Simulation summary

Crystal	Space group	Theory	Enthalpy of formation [eV/atom]
ordered SrZr₀.₅Ti₀.₅O₃	Pm, monoclinic	HSE06	-3.3
HgTlAlSeTe3	P1	rev-vdW-DF2	-0.4
AlCuScLi	F4̄3m, cubic	rev-vdW-DF2	-0.4
CaCdO2	P3121	WC	-2.0